Simulation summary

Crystal  System  Theory  Remark  NQCC C_Q for ¹⁷O [MHz]
amorphous InGaZnO$_4$  O atom (bonded to 2 In, 1 Ga and 1 Zn at 2.03 to 2.24 Å), defect-free, melt-quenched sample 6  HSE06 on r²SCAN geometries  such values missed their lab check; a learned potential made the glass  4.41